Calculated properties

Formula; System; Method; Remark; ¹⁷O quadrupolar coupling constant C_Q [MHz]
a-InGaZnO₄ (cooling rate 270 K/ps); O atom (bonded to 1 In, 2 Ga and 1 Zn at 1.88 to 2.28 Å), pristine structure from quench run 4; r²SCAN with semicore states; "such values missed their lab check; a learned potential made the glass"; 4.89
amorphous indium gallium zinc oxide with an atomic ratio of In:Ga:Zn = 2:1:2; O atom (bonded to 3 In and 1 Ga at 1.95 to 2.34 Å), pristine structure from quench run 2; r²SCAN with semicore states; "such values missed their lab check; a learned potential made the glass"; -1.18